{"compound": "Co substituting for Al at the Σ3 (112)[1-10] symmetric tilt grain boundary in CsCl-type NiAl", "system": "1.24 solute atoms per nm²", "method": "RPBE", "remark": "not checked against measurements", "segregation energy from the same sort of site in bulk NiAl (negative if bound) at the most stable site [eV]": -0.37}
{"compound": "4H-SiC", "space_group": "P63mc", "system": "Cr on Si's site, 4H polytype, charge +1, spin 1/2, on the hexagonal site of Si, about C1 symmetry, nucleus: C with 1 Cr at 1.89 Å and 3 Si at 1.91 Å, 1.89 Å from the atom with the most spin", "method": "HSE06", "¹³C isotropic hyperfine parameter a_iso [MHz]": -29.0, "axial component b of the carbon-13 hyperfine tensor (A∥ = a + 2b) [MHz]": 3.46, "Voronoi atomic spin population ρ [electrons]": -0.055, "s-projected spin magnetization within the atom's PAW sphere [electrons]": -0.005, "Np↑ − Np↓ in the atom's PAW sphere [electrons]": -0.041}
{"compound": "atomic H adsorbed on Ni/Si-terminated NiSi(111) precovered with 1.9 acac per nm²", "system": "1.54 nm² cell, acac: acetylacetonate", "method": "optB88-vdW//rev-vdW-DF2", "remark": "the same calculation in rev-vdW-DF2 missed its lab check on clean surfaces", "formation energy relative to H2(g) [eV]": -0.59}
{"compound": "lone Na atom on free-standing graphene with a 4-vacancy cluster comprising one C site and its three adjacent sites", "method": "r2SCAN+rVV10", "remark": "not checked against measurements; leaving the opening costs more", "penetration barrier through the sheet from the landing site [eV]": 0.73}
{"compound": "SiH3Cl on clean TiN(100)", "system": "intact molecule, surface coverage 0.86 nm^-2", "method": "vdW-DF2", "remark": "the same calculation in r2SCAN+rVV10 missed its lab check; the program warned about an electronic state; at best metastable, as a reacted form is lower in r2SCAN+rVV10", "binding energy to the surface (negative if bound) [eV]": -0.37}
{"compound": "amorphous InGaZnO4 quenched at 3 K/ps", "system": "Zn atom (bonded to 4 O; 3.97 Å from the defect) at interstitial H (charge -1; as a hydroxyl; nearest metals Ga at 2.6 Å, Ga at 2.6 Å, Zn at 3.1 Å, Zn at 3.1 Å and Zn at 3.2 Å)", "method": "HSE06 on r2SCAN geometries", "remark": "such values missed their lab check; a learned potential made the glass; metals trap two of the electrons, and in HSE06 such forms are almost never as stable as charge +1; includes a lasting rearrangement of the glass", "⁶⁷Zn quadrupolar coupling constant C_Q [MHz]": 29.9}
{"compound": "CH3CH(CH3)NC(CH3)NC(CH3)CH3* on Co/Si-terminated CoSi(100)", "method": "optB88-vdW//rev-vdW-DF2", "remark": "the same calculation in rev-vdW-DF2 missed its lab check", "ΔE_ads (negative for stable adsorption) [eV]": -2.76, "ΔEf (vs. CH4(g), NH3(g), H2(g)) [eV]": 5.02}
{"compound": "free-standing ZrO2 slab (parent phase: monoclinic P21/c, orientation: (-101), cation layers: 8)", "system": "without adsorbed species", "method": "r2SCAN+rVV10", "remark": "not checked against measurements", "average cation Bader charge in cation layer 1 from the surface (averaged over both surfaces) [e]": 2.59, "average cation Bader charge in cation layer 2 from the surface (averaged over both surfaces) [e]": 2.66, "average cation Bader charge in cation layer 3 from the surface (averaged over both surfaces) [e]": 2.67, "average cation Bader charge in cation layer 4 from the surface (averaged over both surfaces) [e]": 2.68}
{"compound": "F_O in amorphous In-Ga-Zn-O (In:Ga:Zn = 5:1:3)", "system": "O position with first-shell Zn at 1.91, 1.98 Å and In at 2.16, 2.23 Å in the undefected host, EF at the CB minimum, (1/2)F2 and (1/2)O2 as energy references", "method": "HSE06 (relaxed in HSE06)", "remark": "a learned potential made the glass; not checked against measurements; one site in one model", "formation energy in charge state +1 [eV]": -0.57, "formation energy in charge state -1 [eV]": 2.52}
{"compound": "amorphous SiO2 with 4.1 OH/nm²", "system": "band of the bend of OH bonded to Si (mixed with the Si-O stretch of OH bonded to Si; motion of the slab's own bonds; the lower in wavenumber of 2 such; one mode per cell) at the reacting site before the step O-H* + Si2Cl6 → O-Si(SiCl3)Cl2* + HCl (SiCl3 = trichlorosilyl), cell area 1.5 nm²", "method": "PBEsol", "remark": "not checked against measurements; one small patch, and a learned potential made the glass; less sure, as it couples to atoms that were held", "IR intensity per cell with the field normal to the surface [km/mol]": 21}
{"compound": "CH3CH2CH3* → CH3CH2CH2* + H* on Hf/N-terminated HfN(100)", "method": "r2SCAN+rVV10//rev-vdW-DF2", "remark": "the same calculation in rev-vdW-DF2 missed its lab check; the program warned about an electronic state", "activation energy from the adsorbed reactant [eV]": 1.25, "ETS − E(gas-phase reactant) [eV]": 0.70}
{"compound": "the aqueous cleavage of the Si-O bond of Si(CH=CH2)(OH)2-OSiH3 (a cluster model of a low-k film or a silane's monolayer) by water", "system": "3 further explicit waters, in pure water, associative path", "method": "LC-ωPBE-D3(BJ)/SMD//B3LYP-D4", "remark": "this method missed its lab check; the change with temperature is unreliable", "lg(k/s⁻¹) per bond from Eyring theory in pure H2O at 80 °C": -3.5, "lg(k/s⁻¹) per bond from Eyring theory in pure H2O at 160 °C": -2.3}
{"compound": "monoclinic HfO2", "space_group": "P21/c", "system": "interstitial B, in its lowest form at each charge", "method": "HSE06", "remark": "not checked against measurements", "relaxation volume ΔV_rel of the +1 charge state, Fermi energy at the valence band edge [Å^3]": 4.7, "V_rel (q = +1, EF = CBM) [Å^3]": 4.7, "gradient of formation energy against tensile biaxial strain, (001) plane, charge +1, p-type limit (EF at VBM) [meV/%]": -134, "dE_f/dε (uniaxial stress ∥ [100], tensile ε > 0, q = +1, EF = E_VBM) [meV/%]": -52}
{"compound": "one added water molecule (whole or as two hydroxyls) in amorphous In-Ga-Zn oxide (In:Ga:Zn = 3:2:1)", "system": "at a site beside a void where it rests at charge 0 as two hydroxyls, with O bonded to Ga at 1.98 Å, In at 2.23 Å, In at 2.44 Å, and O bonded to Ga at 1.97 Å, In at 2.18 Å, Fermi level at the conduction band minimum, against water vapour", "method": "HISS", "remark": "a learned potential made the glass; not checked against measurements, and a related check on crystals missed; without dispersion; one site in one model", "formation energy in charge state 0 [eV]": -1.22}
{"compound": "BN", "space_group": "F-43m", "system": "La on B's site", "method": "DD-RSH-CAM", "remark": "not converged with the cell's size; less sure for a partly filled d or f shell", "(2+/+) CTL above the VBM [eV]": 0.51, "(2+/+) CTL below the CBM [eV]": 6.03, "(+/0) CTL above the VBM [eV]": 1.17, "(+/0) CTL below the CBM [eV]": 5.38}
{"compound": "SiH3Br on Si-terminated tetragonal MoSi2(112)", "method": "RPBE//rev-vdW-DF2", "remark": "the same calculation in rev-vdW-DF2 missed its lab check", "ΔE_ads (negative for stable adsorption) [eV]": 0.13, "ΔEf (vs. SiH4(g), HBr(g), H2(g)) [eV]": -0.55}
{"compound": "reaction Rh(CH2CHCH2)3* + O* → Rh(CH2CHCH2)2* + CH2CHCH2O* on Rh(111) precovered with 5.7 CO per nm²", "system": "surface cell area 1.57 nm²", "method": "harmonic transition-state theory on r2SCAN+rVV10//rev-vdW-DF2", "remark": "the same calculation in rev-vdW-DF2 missed its lab check on clean surfaces' barriers; the barrier may be too low, as DFT didn't follow the whole path; DFT didn't follow the whole path; the slab's lower magnetic state isn't used", "log10 of the forward rate coefficient in s⁻¹ per surface site at 200 °C, for unit coverages of the reactants": -4.4, "log10 of the forward rate coefficient in s⁻¹ per surface site at 300 °C, for unit coverages of the reactants": -1.3, "log10 of the forward rate coefficient in s⁻¹ per surface site at 400 °C, for unit coverages of the reactants": 0.9, "log₁₀(k_−1/s⁻¹), reverse step, per site with θ = 1 for each reacting adsorbate, T = 300 °C": -15.1}
{"compound": "Pca2₁ Hf0.5Zr0.5O2 with Lu on 12.5% and Ta on 12.5% of the cation sites", "system": "stress-free, one Hf12Zr12Lu4Ta4O64 SQS, most favourable unconstrained ferroelectric reversal path identified in a cell of 32 f.u.", "method": "r²SCAN", "remark": "not checked against measurements", "transition-state energy for polarization switching, relative to the initial polar state [meV per formula unit]": 36.8}
{"compound": "clean RuAl(110)", "system": "surface Al atom (bonded to 6 Ru and 4 Al, and to Cl of the adsorbate; level with the adsorbate-free surface's top heavy atom) beside reacted AlMeCl2 (split into CH3AlCl (on Ru) and Cl (on Al and Ru)), adsorbed at an areal density of 1.00/nm²", "method": "r2SCAN ΔSCF on r2SCAN+rVV10 geometries", "remark": "its lab check passed, but had no case like this; other products may be lower", "EB(Al 2p3/2) − EB(substrate Al 2p3/2) [eV]": 0.82, "Al 2p3/2 initial-state shift vs. the substrate line [eV]": 0.88, "final-state relaxation term in BE(Al 2p3/2) − BE(substrate Al 2p3/2) [eV]": -0.06}
{"compound": "Li2BaMg2Si2", "space_group": "R-3m", "system": "structure optimized with r2SCAN", "method": "r²SCAN", "remark": "its Fermi surface is small, so slight doping could change this greatly; it has a gap, or nearly one, in some functional, so may be no metal", "a-axis ρ₀λ figure of merit in the constant-mean-free-path approximation [×10⁻¹⁶ Ω m²]": 275, "c-axis ρ₀λ figure of merit in the constant-mean-free-path approximation [×10⁻¹⁶ Ω m²]": 307, "ρλ (constant λ, from direction-averaged σ) [×10⁻¹⁶ Ω m²]": 285}
{"compound": "thermal ALD of Al3Sc on Al/Sc-terminated Al3Sc(111) from ScBr3, then Al(N(CH3)2)3, then H2", "system": "doses: 10 Pa for 2 s then 100 Pa for 10 s then 100 Pa for 10 s, with 5 s purges", "method": "a mean-field microkinetic model on r2SCAN+rVV10//rev-vdW-DF2 (worse than guessing on published processes)", "remark": "this model missed its lab check; saturation is unsure, as dense layers rebuild the surface; no growth of Al3Sc, with solid C favoured; that may be false, as this functional puts deposition too far uphill; not yet steady", "net Al gain per ALD cycle at a substrate temperature of 200 °C [atoms/nm²]": 0.00, "net Sc gain per ALD cycle at a substrate temperature of 200 °C [atoms/nm²]": 0.00}
{"compound": "clean molybdenum (110) surface", "system": "reaction AlMe2* → AlMe* + Me* (further dissociation; following AlMe3 → AlMe2* + Me*; the grafted Al is bonded to three Mo of the surface), 1.12 nm² surface cell", "method": "r2SCAN+rVV10", "transition-state Bader charge of the reacting Al atom [e]": 1.55, "transition-state Bader charge of the reacting C atom [e]": -0.69}
{"compound": "RuH(PF2)2* → Ru(PF2)2* + H* on Ru(0001)", "method": "optB88-vdW//rev-vdW-DF2", "remark": "this method puts whole depositions too far uphill", "energy of reaction with all species adsorbed separately [eV]": -0.15}
{"compound": "OH/NH-covered β-Si3N4(0001), with 6.0 OH nm⁻² and 6.0 NH nm⁻²", "system": "reaction C4H12NSi* + H2O → C4H13NOSi + H* at a full inhibitor layer of bis(dimethylamino)dimethylsilane (bound by SiMe2(NMe2)2 + H* → SiC4H12N* + C2H7N; 2.0 per nm²), 1.50 nm² supercell", "method": "rev-vdW-DF2//r2SCAN+rVV10", "remark": "r2SCAN+rVV10 missed its lab check on layers' densities and losses; the slab has a lower form", "energy barrier with respect to the adsorbed state [eV]": 1.46, "transition-state energy referenced to the reactants at infinite separation [eV]": 1.09, "reaction energy from the separated reactants to the adsorbed products [eV]": -0.36, "reaction energy including product desorption, relative to the separated reactants [eV]": 0.57, "product desorption energy [eV]": 0.94}
{"compound": "zinc-blende Si0.5Ge0.5", "system": "vacancy–B defect pair (V_{Si}–B_{Ge}), an ordered alloy, charge -1, spin 1, about C3v symmetry, nucleus: Si with 4 Ge at 2.40 to 2.42 Å, 2.42 Å from the atom with the most spin, mean of 3 alike", "method": "HSE06", "remark": "the ground state is unsure; the isotropic part lacks core polarization", "²⁹Si HFC Axx (principal value of smallest magnitude) [MHz]": -1.69, "²⁹Si A-tensor principal component of second-largest magnitude [MHz]": -2.62, "²⁹Si HF tensor principal value Aii (largest in magnitude) [MHz]": -5.64}
{"compound": "gaseous TeOCl2", "system": "name: dichlorooxotellurium", "method": "B2GP-PLYP-D3(BJ)//ωB97X-D3(BJ)", "remark": "not checked against measurements", "IP_vert [eV]": 10.81, "adiabatic IP [eV]": 10.41, "EA_v [eV]": 0.89, "VDE of the anion [eV]": 3.90}
{"compound": "OH/H-terminated Si(100)-(2×1) (one of each per dimer, all OH on the same side of the dimer row)", "system": "aniline adsorbed, 1.18 nm² supercell", "method": "transition-state theory on ωB97M-V//r2SCAN+rVV10", "remark": "not checked against measurements", "molecular desorption activation energy from the local Arrhenius slope at 250 °C [eV]": 0.67, "log10(k_des/s⁻¹) for molecular desorption at 150 °C": 9.8, "log10(k_des/s⁻¹) for molecular desorption at 250 °C": 11.3, "log10(k_des/s⁻¹) for molecular desorption at 350 °C": 12.4, "log10(k_des/s⁻¹) for molecular desorption at 450 °C": 13.1}
{"compound": "freestanding (0001)-oriented film of wurtzite ZnO (P63mc, 2 cation layers thick)", "system": "2×2 slab, F⁻ on the positive side and H⁺ on the negative side, each at a coverage of 2 per 36 Å²", "method": "r2SCAN+rVV10", "remark": "not checked against measurements", "average bond length of 3-fold coordinated O at the negative polar surface [Å]": 1.90, "mean Bader charge on O atoms coordinated to 3 cations on the negatively poled surface [e]": -1.25, "mean bond length ⟨d⟩ between OH and its 3 cation neighbours on the face with negative bound charge [Å]": 2.06, "Bader charge averaged over OH species bonded to 3 cations at the surface with negative bound charge [e]": -0.65}
{"compound": "gas-phase dissociation HNMe2 → NHMe + CH3", "system": "parent molecule: dimethylamine", "method": "r2SCAN-D4//ωB97X-D3(BJ)", "remark": "not checked against measurements", "dissociation energy at 0 K [eV]": 3.05}
{"compound": "Si3Ge (P-4m2) with 4.17% of the Si atoms replaced by P (1.5×10²¹ cm⁻³)", "system": "ordered alloy, periodic array of neutral dopants, site beside 4 Si, at the undoped r2SCAN lattice, site symmetry -42m, no spin-orbit coupling", "method": "r²SCAN", "remark": "not checked against measurements; another form is close in energy, and other methods may prefer it", "number of free electrons donated by each dopant atom": 1}
{"compound": "wurtzite-structure AlN containing 25 at.% strontium and 25 at.% titanium relative to total cations", "system": "zero stress, one Al24Sr12Ti12N48 special quasirandom structure (SQS), single-domain", "method": "HSE06", "remark": "not checked against measurements", "33 component of the piezoelectric stress tensor e [C/m²]": 1.43, "31 component of the piezoelectric stress tensor e [C/m²]": -0.28, "15 component of the piezoelectric stress tensor e [C/m²]": -0.25, "piezoelectric modulus e31,f of a laterally clamped film [C/m²]": -0.99}
{"compound": "AlN(0001), with NH2 on three in four of the top Al atoms and NH3 on the rest", "system": "band of the N-H stretch of hydrogen-bonded NH3 bonded to Al (the lower in wavenumber of 2 such; 3 modes per cell), 1.0 nm² cell", "method": "rev-vdW-DF2", "remark": "the slab has an unscreened polarization field", "harmonic vibrational frequency (intensity-weighted average) [cm⁻¹]": 2848}